DFT results

[optB88-vdW] tetragonal Cs2PdHgCl6 (1 0 0) surface in #139, 7.4 Å thick film: CBM depth below vacuum = 4.3 eV
[DFT-r2SCAN] rhombohedral InGa3AsSb3 (11-20) surface in #160, 10.8 Å thick film: CBM depth below vacuum = 4.1 eV
[DFT-r2SCAN] cubic NaMoF6 (0 0 1) surface in #225, 8.4 Å thick film: CBM depth below vacuum = 5.5 eV
[SG4] monoclinic CaNb2O6 (0 1 0) surface in #12, 7.6 Å thick film: CBM depth below vacuum = 2.7 eV
[r²SCAN+rVV10] orthorhombic NaCdAs (0 1 0) surface in #62, 8.9 Å thick film: CBM depth below vacuum = 3.6 eV
[HSE06+D3] monoclinic AsSeCl in #12, atomically thin sheet, 3-layer slab: CBM depth below vacuum = 4.7 eV
[HISS+SOC] monoclinic Ba2Bi2S5 (1 1 0) surface in #12, 9.7 Å thick film: CBM depth below vacuum = 2.5 eV
[DFT-r2SCAN] In2CrTeO8 in Cmmm, (010) surface, 10.3 Å film: CBM depth below vacuum = 6.6 eV
[DFT-r2SCAN] trigonal CdCo2F6 (11-20) surface in #162, 10.3 Å thick film: CBM depth below vacuum = 4.3 eV
[SCAN] orthorhombic Al2GeO5 (0 0 1) surface in #63, 9.4 Å thick film: CBM depth below vacuum = 3.8 eV
[DFT-PBEsol] orthorhombic CoPS (1 0 0) surface in #29, 10.7 Å thick film: CBM depth below vacuum = 5.0 eV
[SCAN] Tl2HgBr4 in C2/m, (110) surface, 8.4 Å film: CBM depth below vacuum = 3.5 eV
[DFT-r2SCAN] RbLiRhF6 in P312, (11-20) surface, 10.5 Å film: CBM depth below vacuum = 6.8 eV
[LAK] CrOCl, N substituting for O in a sheet, 25% N (remark: doubtful): CBM depth below vacuum = 6.8 eV
[PBEsol+D3(BJ)] monoclinic Al2Si2O7 (0 1 0) surface in #14, 4.7 Å thick film: CBM depth below vacuum = 3.5 eV
[DFT-PBEsol] orthorhombic Sr2CdAs2 (1 0 0) surface in #36, 6.6 Å thick film: CBM depth below vacuum = 3.6 eV